When substitutional C (C_Si) in the off-centre configuration in tungsten silicide (W₅Si₃) (#140) (Si at the 8h position) is calculated with RPBE (remark: not checked against measurements), the E_f − E_f,min for C sites, W-rich limit bounded by zero native defect formation energy is 0.00 eV, the E_f − E_f,min for C sites, Si-rich limit bounded by zero native defect formation energy is 0.54 eV and the relative formation energy of C (most stable site = 0) at chemical potentials midway between the two limits is 0.00 eV.